First-principles data

With harmonic transition-state theory on r2SCAN+rVV10//rev-vdW-DF2, we obtain for the elementary step HCOOH* → HCOO* + H* on N(CH3)2-covered Mo(110) with 4.5 preadsorbed N(CH3)2 per nm² (1.12 nm² cell) (remark: the same calculation in rev-vdW-DF2 missed its lab check on clean surfaces' barriers; the barrier may be too high, as the path starts above the reactants' lowest state; the layer rearranges into a higher form than its reference, and a lower one may exist; any barrier to entering the layer is left out) a log10 of the reactive sticking probability at 300 °C, assuming no blocking by the layer of 0.0.
With harmonic transition-state theory on rev-vdW-DF2, we obtain for the reaction Ru(C6H6)(tmm)* → Ru(tmm)* + C6H6* on Ru(0001) precovered with 10.1 H per nm² (1.59 nm² cell, tmm: trimethylenemethane) (remark: this method missed its lab check on clean surfaces' barriers; the search may have missed a lower arrangement of the layer; any barrier to entering the layer is left out; DFT didn't follow the whole path; may be too fast, as any rise to the separated fragments isn't counted) a log10 of the reactive sticking probability at 300 °C, assuming no blocking by the layer of -0.5.
With harmonic transition-state theory on RPBE//rev-vdW-DF2, we obtain for the reaction CH3CH(CH3)OH* → CH3C(CH3)OH* + H* on Ir(111) precovered with 1.9 hfac per nm² (1.61 nm² cell, hfac: hexafluoroacetylacetonate) (remark: the barrier may be too low, as DFT didn't follow the whole path; any barrier to entering the layer is left out; may be too fast, as any rise to the separated fragments isn't counted) a log10 of the reactive sticking probability at 300 °C, assuming no blocking by the layer of -12.0.